Computed values

| compound | case | functional | remark | result |
|---|---|---|---|---|
| *CH₃CH₂I → *CH₂CH₂I + *H over Mo(110) | - | harmonic transition-state theory on optB88-vdW//rev-vdW-DF2 | the same calculation in rev-vdW-DF2 missed its lab check on barriers; the path may rise further; only an estimate, as no saddle converged; further bonds break past the saddle | log10 of the forward rate constant in s⁻¹ at 200 °C 9.4; log10 of the forward rate constant in s⁻¹ at 300 °C 9.9; log10 of the forward rate constant in s⁻¹ at 400 °C 10.2; log10 of the reactive uptake coefficient per gas-surface collision at T = 300 °C 0.0 |
| reaction Hf(N(CH3)2)* → Hf(CH3NCH2)* + H* on Hf/N-terminated HfN(100) | - | harmonic transition-state theory on rev-vdW-DF2 | this method missed its lab check on barriers; the program warned about an electronic state; the barrier may be too low, as DFT didn't follow the whole path | log10 of the forward rate constant in s⁻¹ at 200 °C 8.6; log10 of the forward rate constant in s⁻¹ at 300 °C 9.3; log10 of the forward rate constant in s⁻¹ at 400 °C 9.8; log10 of the reverse rate constant in s⁻¹ at 300 °C, per site at unit coverages 6.8 |
| the reaction Ni(acac)2* → Ni(CH3C(O)CC(CH3)O)(acac)* + H* on Al/Ni-terminated NiAl(110) | acac: acetylacetonate | harmonic transition-state theory on optB88-vdW//rev-vdW-DF2 | the same calculation in rev-vdW-DF2 missed its lab check on barriers; a much lower path may exist | log10 of the forward rate constant in s⁻¹ at 200 °C -8.2; log10 of the forward rate constant in s⁻¹ at 300 °C -4.9; log10 of the forward rate constant in s⁻¹ at 400 °C -2.5; log10 of the reverse rate constant in s⁻¹ at 300 °C, per site at unit coverages -11.4; log10 of the reactive uptake coefficient per gas-surface collision at T = 300 °C -4.9 |
| CH₃CH₂CHC(ads) → CH₃CHCHC(ads) + H(ads) on Al-terminated θ-phase CuAl₂(001) | - | harmonic transition-state theory on optB88-vdW//rev-vdW-DF2 | the same calculation in rev-vdW-DF2 missed its lab check on barriers | log10 of the forward rate constant in s⁻¹ at 200 °C 5.0; log10 of the forward rate constant in s⁻¹ at 300 °C 6.3; log10 of the forward rate constant in s⁻¹ at 400 °C 7.3; log10 of the reverse rate constant in s⁻¹ at 300 °C, per site at unit coverages 6.6 |
| the reaction Si3H8* → SiH3SiH2SiH2* + H* on Si-terminated tetragonal MoSi2(112) precovered with 12.1 O per nm² | 1.24 nm² cell | harmonic transition-state theory on rev-vdW-DF2 | this method missed its lab check on clean surfaces' barriers; the surface itself rearranges; the layer has a lower arrangement that the search missed; may include a further rebuilding of the surface; the saddle is mainly another motion than the bond's breaking | log10 of the forward rate constant in s⁻¹ at 200 °C 4.1; log10 of the forward rate constant in s⁻¹ at 300 °C 5.4; log10 of the forward rate constant in s⁻¹ at 400 °C 6.4; log10 of the reverse rate constant in s⁻¹ at 300 °C, per site at unit coverages 4.2 |
| the reaction RuH(PF3)3* → RuH(PF3)2* + PF3* on Ru/Si-terminated CsCl-type RuSi(110) | - | harmonic transition-state theory on r²SCAN+rVV10//rev-vdW-DF2 | the same calculation in rev-vdW-DF2 missed its lab check on barriers | log10 of the forward rate constant in s⁻¹ at 200 °C 1.9; log10 of the forward rate constant in s⁻¹ at 300 °C 3.7; log10 of the forward rate constant in s⁻¹ at 400 °C 5.0; log10 of the reverse rate constant in s⁻¹ at 300 °C, per site at unit coverages 2.8 |
| ring opening of adsorbed cyclo[C(O)CCHCHCCHCHCH₂] to CCHCHCCHCHCH₂CO* on Rh(211) | - | harmonic transition-state theory on rev-vdW-DF2 | this method missed its lab check on barriers | log10 of the forward rate constant in s⁻¹ at 200 °C 10.0; log10 of the forward rate constant in s⁻¹ at 300 °C 10.6; log10 of the forward rate constant in s⁻¹ at 400 °C 11.0; common logarithm of the rate constant of the back reaction in s⁻¹ at 300 °C 0.8 |
| the reaction NbI5* + Si* → NbI4* + SiI* on Si-terminated NbSi2(10-12) | - | harmonic transition-state theory on rev-vdW-DF2 | this method missed its lab check on barriers; only an estimate, as no saddle converged | log10 of the forward rate constant in s⁻¹ at 200 °C, per site at unit coverages 6.4; log10 of the forward rate constant in s⁻¹ at 300 °C, per site at unit coverages 7.5; log10 of the forward rate constant in s⁻¹ at 400 °C, per site at unit coverages 8.3 |
| reaction IrF2* + H* → IrF* + HF* on Ir(211) precovered with 3.7 N per nm² | 1.09 nm² surface supercell | harmonic transition-state theory on optB88-vdW//rev-vdW-DF2 | the same calculation in rev-vdW-DF2 missed its lab check on clean surfaces' barriers; an adsorbed state may be short-lived | log10 of the forward rate constant in s⁻¹ at 200 °C, per site at unit coverages 11.5; log10 of the forward rate constant in s⁻¹ at 300 °C, per site at unit coverages 11.7; log10 of the forward rate constant in s⁻¹ at 400 °C, per site at unit coverages 11.9 |
| (CH₃)₃CNH₂* dissociation to (CH₃)₃CNH* + H* over ε-TaN(101̄1) with N termination | - | harmonic transition-state theory on optB88-vdW//rev-vdW-DF2 | the same calculation in rev-vdW-DF2 missed its lab check on barriers | log10 of the forward rate constant in s⁻¹ at 200 °C 5.7; log10 of the forward rate constant in s⁻¹ at 300 °C 7.0; log10 of the forward rate constant in s⁻¹ at 400 °C 7.9; log10 of the reverse rate constant in s⁻¹ at 300 °C, per site at unit coverages -3.6; log10 of the reactive uptake coefficient per gas-surface collision at T = 300 °C 0.0 |
| *BH₂Cl → *BH₂ + *Cl over W(110) | - | harmonic transition-state theory on optB88-vdW//rev-vdW-DF2 | the same calculation in rev-vdW-DF2 missed its lab check on barriers | log10 of the forward rate constant in s⁻¹ at 200 °C 11.5; log10 of the forward rate constant in s⁻¹ at 300 °C 11.8; log10 of the forward rate constant in s⁻¹ at 400 °C 12.0; log10 of the reverse rate constant in s⁻¹ at 300 °C, per site at unit coverages 4.1; log10 of the reactive uptake coefficient per gas-surface collision at T = 300 °C 0.0 |
| reaction Pt(CH3)3(Cp)* → Pt(CH2)(CH3)2(Cp)* + H* on Si-terminated PtSi(011) (axes b < a < c) | - | harmonic transition-state theory on RPBE//rev-vdW-DF2 | the reactant is unbound in this method, so this means little | log10 of the forward rate constant in s⁻¹ at 200 °C -1.1; log10 of the forward rate constant in s⁻¹ at 300 °C 1.2; log10 of the forward rate constant in s⁻¹ at 400 °C 2.7 |
| surface reaction AlH₃Cl(ads) + RuCl₃(ads) → RuHCl₃(ads) + AlH₂Cl(ads) on Al-terminated RuAl(100) | - | harmonic transition-state theory on rev-vdW-DF2 | this method missed its lab check on barriers; a bond is so stretched that an adsorbate may be little more than its pieces; the barrier may be far too high, as the path may not begin at the reactant's lowest pose; no saddle was found on the path | log10 of the forward rate constant in s⁻¹ at 200 °C, per site at unit coverages 5.2; log10 of the forward rate constant in s⁻¹ at 300 °C, per site at unit coverages 6.9; log10 of the forward rate constant in s⁻¹ at 400 °C, per site at unit coverages 8.0 |
| reaction Ru(cymene)(chd)* → Ru(cyclo[C(C(CH3)2)CHCHC(CH3)CHCH])(chd)* + H* on Ru(0001) | chd: 1,3-cyclohexadiene, cymene: p-cymene | harmonic transition-state theory on optB88-vdW//rev-vdW-DF2 | the same calculation in rev-vdW-DF2 missed its lab check on barriers | log10 of the forward rate constant in s⁻¹ at 200 °C 10.5; log10 of the forward rate constant in s⁻¹ at 300 °C 10.9; log10 of the forward rate constant in s⁻¹ at 400 °C 11.3; log10 of the reactive uptake coefficient per gas-surface collision at T = 300 °C 0.0 |
| surface dissociation step CoCl₂* + * → CoCl* + Cl* on Co/Si-terminated CoSi(100) | - | harmonic transition-state theory on RPBE//rev-vdW-DF2 | - | log10 of the forward rate constant in s⁻¹ at 200 °C 7.6; log10 of the forward rate constant in s⁻¹ at 300 °C 8.5; log10 of the forward rate constant in s⁻¹ at 400 °C 9.2; log10 of the reverse rate constant in s⁻¹ at 300 °C, per site at unit coverages 10.6; log10 of the reactive uptake coefficient per gas-surface collision at T = 300 °C 0.0 |
| the reaction CHCHCCH* → CHCCHC* + H* on Cu(111) | - | harmonic transition-state theory on optB88-vdW//rev-vdW-DF2 | the same calculation in rev-vdW-DF2 missed its lab check on barriers | log10 of the forward rate constant in s⁻¹ at 200 °C -4.0; log10 of the forward rate constant in s⁻¹ at 300 °C -0.9; log10 of the forward rate constant in s⁻¹ at 400 °C 1.2; log10 of the reverse rate constant in s⁻¹ at 300 °C, per site at unit coverages 7.5 |
| the reaction CH3NHCH2* → CH3NHCH* + H* on Co(0001) | - | harmonic transition-state theory on r²SCAN+rVV10//rev-vdW-DF2 | the same calculation in rev-vdW-DF2 missed its lab check on barriers | log10 of the forward rate constant in s⁻¹ at 200 °C 7.8; log10 of the forward rate constant in s⁻¹ at 300 °C 8.8; log10 of the forward rate constant in s⁻¹ at 400 °C 9.4; log10 of the reverse rate constant in s⁻¹ at 300 °C, per site at unit coverages 7.4 |
| surface dissociation step AlHCl₂* + * → AlCl₂* + H* on Al/Ir-terminated IrAl(110) | - | harmonic transition-state theory on optB88-vdW//rev-vdW-DF2 | the same calculation in rev-vdW-DF2 missed its lab check on barriers; a bond is so stretched that an adsorbate may be little more than its pieces | log10 of the forward rate constant in s⁻¹ at 200 °C 11.5; log10 of the forward rate constant in s⁻¹ at 300 °C 11.8; log10 of the forward rate constant in s⁻¹ at 400 °C 12.1 |
| reaction Ti(N(CH3)2)2* → Ti(N(CH3)2)* + N(CH3)2* on Si/Ti-terminated Ti5Si3(0001) | - | harmonic transition-state theory on r²SCAN+rVV10//rev-vdW-DF2 | the same calculation in rev-vdW-DF2 missed its lab check on barriers; run without spin, with rev-vdW-DF2's change with spin added; the program warned about an electronic state | log10 of the forward rate constant in s⁻¹ at 200 °C 4.8; log10 of the forward rate constant in s⁻¹ at 300 °C 6.2; log10 of the forward rate constant in s⁻¹ at 400 °C 7.2; log10 of the reverse rate constant in s⁻¹ at 300 °C, per site at unit coverages 6.4 |
| splitting of chemisorbed CHNH₂ into adsorbed CNH₂ and a hydrogen adatom on Al-terminated Al₃Ti(110) | - | harmonic transition-state theory on rev-vdW-DF2 | this method missed its lab check on barriers | log10 of the forward rate constant in s⁻¹ at 200 °C 8.6; log10 of the forward rate constant in s⁻¹ at 300 °C 9.4; log10 of the forward rate constant in s⁻¹ at 400 °C 10.0; log10 of the reverse rate constant in s⁻¹ at 300 °C, per site at unit coverages 9.6 |
| dissociation of adsorbed Al(CH₃O)I₂ into adsorbed AlI₂ and CH₃O on the Al-terminated Al₃Ta(110) surface | - | harmonic transition-state theory on RPBE//rev-vdW-DF2 | a stray imaginary mode, so a lower structure may lie near | log10 of the forward rate constant in s⁻¹ at 200 °C 3.8; log10 of the forward rate constant in s⁻¹ at 300 °C 5.5; log10 of the forward rate constant in s⁻¹ at 400 °C 6.6; log10 of the reverse rate constant in s⁻¹ at 300 °C, per site at unit coverages 10.5; log10 of the reactive uptake coefficient per gas-surface collision at T = 300 °C 0.0 |
| Al(N(CH₃)₂)2Cl* dissociation to Al(N(CH₃)₂)Cl* + N(CH₃)₂* on the Al/Rh termination of RhAl(110) | - | harmonic transition-state theory on rev-vdW-DF2 | this method missed its lab check on barriers | log10 of the forward rate constant in s⁻¹ at 200 °C 6.5; log10 of the forward rate constant in s⁻¹ at 300 °C 7.7; log10 of the forward rate constant in s⁻¹ at 400 °C 8.6; log10 of the reverse rate constant in s⁻¹ at 300 °C, per site at unit coverages 8.0; log10 of the reactive uptake coefficient per gas-surface collision at T = 300 °C 0.0 |
| the reaction SiCH3* → CH3* + Si* on Si-terminated C49-TiSi2(021) (axes a < c < b) | - | harmonic transition-state theory on RPBE//rev-vdW-DF2 | - | log10 of the forward rate constant in s⁻¹ at 200 °C -3.6; log10 of the forward rate constant in s⁻¹ at 300 °C -0.7; log10 of the forward rate constant in s⁻¹ at 400 °C 1.4; log10 of the reverse rate constant in s⁻¹ at 300 °C, per site at unit coverages 1.5 |
| the reaction Ni(iPr-amd)2* + H* → Ni(iPr-amd)* + HiPr-amd* on Ni-terminated δ-Ni2Si(100) (axes b < a < c) | HiPr-amd: N,N'-diisopropylacetamidine, iPr-amd: N,N'-diisopropylacetamidinate | harmonic transition-state theory on rev-vdW-DF2 | this method missed its lab check on barriers; only an estimate, as no saddle converged | log10 of the forward rate constant in s⁻¹ at 200 °C, per site at unit coverages 0.6; log10 of the forward rate constant in s⁻¹ at 300 °C, per site at unit coverages 2.9; log10 of the forward rate constant in s⁻¹ at 400 °C, per site at unit coverages 4.6; log10 of the reverse rate constant in s⁻¹ at 300 °C, per site at unit coverages -12.1 |
| CHOH* → HCO* + H* on the Si-terminated tetragonal WSi₂(112) surface | - | harmonic transition-state theory on rev-vdW-DF2 | this method missed its lab check on barriers; the surface itself rearranges | log10 of the forward rate constant in s⁻¹ at 200 °C 6.4; log10 of the forward rate constant in s⁻¹ at 300 °C 7.7; log10 of the forward rate constant in s⁻¹ at 400 °C 8.6 |
| formation of cyclo[CH(SiH₂)CHCHCHCH]* and H* from cyclo[CH(SiH₃)CHCHCHCH]* on the CoSi₂(110) facet with Co/Si termination | - | harmonic transition-state theory on r²SCAN+rVV10//rev-vdW-DF2 | the same calculation in rev-vdW-DF2 missed its lab check on barriers; it probably has a faster way to split; DFT didn't follow the whole path | log10 of the forward rate constant in s⁻¹ at 200 °C 10.0; log10 of the forward rate constant in s⁻¹ at 300 °C 10.4; log10 of the forward rate constant in s⁻¹ at 400 °C 10.6; log10 of the reverse rate constant in s⁻¹ at 300 °C, per site at unit coverages 3.5; log10 of the reactive uptake coefficient per gas-surface collision at T = 300 °C 0.0 |
| CH₃O* → CH₃* + O* on the Mo/N-terminated β-Mo₂N(001) surface | - | harmonic transition-state theory on rev-vdW-DF2 | this method missed its lab check on barriers | log10 of the forward rate constant in s⁻¹ at 200 °C -0.4; log10 of the forward rate constant in s⁻¹ at 300 °C 1.9; log10 of the forward rate constant in s⁻¹ at 400 °C 3.6; log10 of the reverse rate constant in s⁻¹ at 300 °C, per site at unit coverages -4.4 |
| surface reaction CHCHCCC_ads → CHCHC_ads + C2_ads at the Ni/Si-terminated (111) surface of NiSi | - | harmonic transition-state theory on optB88-vdW//rev-vdW-DF2 | the same calculation in rev-vdW-DF2 missed its lab check on barriers; the surface itself rearranges | log10 of the forward rate constant in s⁻¹ at 200 °C -4.4; log10 of the forward rate constant in s⁻¹ at 300 °C -1.2; log10 of the forward rate constant in s⁻¹ at 400 °C 1.0; log10 of the reverse rate constant in s⁻¹ at 300 °C, per site at unit coverages -2.5 |
| Al(CH₃CH(CH₂)CH₃)3* + CoCl₂* → Al(CH₃CH(CH₂)CH₃)3Cl* + CoCl* on the Al/Co-terminated CoAl(110) surface | - | harmonic transition-state theory on RPBE//rev-vdW-DF2 | may include the slab's own magnetism; the program warned about an electronic state; only an estimate, as no saddle converged | log10 of the forward rate constant in s⁻¹ at 200 °C, per site at unit coverages 11.7; log10 of the forward rate constant in s⁻¹ at 300 °C, per site at unit coverages 11.8; log10 of the forward rate constant in s⁻¹ at 400 °C, per site at unit coverages 11.8 |
| splitting of chemisorbed (CH₃)₃CNH into adsorbed (CH₃)₃CN and a hydrogen adatom on Si-terminated Mo₃Si(110) | - | harmonic transition-state theory on rev-vdW-DF2 | this method missed its lab check on barriers | log10 of the forward rate constant in s⁻¹ at 200 °C 2.4; log10 of the forward rate constant in s⁻¹ at 300 °C 4.3; log10 of the forward rate constant in s⁻¹ at 400 °C 5.6; log10 of the reverse rate constant in s⁻¹ at 300 °C, per site at unit coverages 5.0 |